Calculated properties

C2Ni5Pd [C2, no. 5] by r²SCAN+rVV10 => density of electronic states g(E) within roughly 0.4 eV on either side of the Fermi level 0.551 states/eV per atom
ThAu2Si2 [I4/mmm], (100) surface, 4.3 Å film by DFT-r2SCAN => specific surface energy 1.19 J m⁻²